DD-r²SCANH gives Ba$_{2}$CrNbO$_{6}$ [Fm$\bar{3}$m, No. 225] (remark: not the ground state) a computed band gap of 3.76 eV. HSE06 predicts that the (100) surface plane of CaPt$_{2}$GeSi [P4/nmm, No. 129] (12.7 Å thick film) has a computed band gap of 0.00 eV. TM predicts that the (010) surface plane of CaNi$_{2}$In$_{2}$ [C2/m, No. 12] (11.9 Å thick film) has a computed band gap of 0.00 eV. HSE12s+SOC gives BaSr$_{3}$Ca$_{2}$Tc$_{2}$O$_{12}$ [P$\bar{4}$, No. 81] (remark: doubtful: the run may have ended in a false, metastable or unconverged electronic or spin state) a computed band gap of 0.00 eV. When Ga0.5In0.5P (alloy, F-43m) is measured, the band gap is 1.9 eV (298 K, direct, random alloy (disordered Ga/In)). PBEsol predicts that InGaP$_{2}$ [R$\bar{3}$m, No. 166] has a computed band gap of 0.00 eV. HSE06 gives the (101) surface plane of Ca$_{5}$Mg$_{4}$Y [P4/mmm, No. 123] (7.6 Å thick film) a computed band gap of 0.00 eV. r2SCAN gives CdSn$_{4}$Te$_{5}$ [I4, No. 79] a computed band gap of 0.00 eV. HSE06 gives a (100) film of Pt3Ni (about 8 Å thick, with Co for the outermost Ni) a computed band gap of 0.00 eV. HSE06 gives the (010) surface of GaAl4P4As [Cm] (7.8 Å film) a computed band gap of 2.02 eV. LDA gives BaMg$_{2}$CuIn [Fmm2, No. 42] a computed band gap of 0.00 eV. HSE06 predicts that a film with its surfaces parallel to the (001) planes of Sc$_{3}$Ir$_{2}$Ga$_{4}$ (thickness ≈ 14 Å, indices referred to the ordered cell, Zn substituted for the outermost Ga) has a computed band gap of 0.00 eV. HSE06+D3(BJ) predicts that Mg$_{4}$Se$_{2}$IBr$_{3}$ [Cm, No. 8] has a computed band gap of 3.79 eV.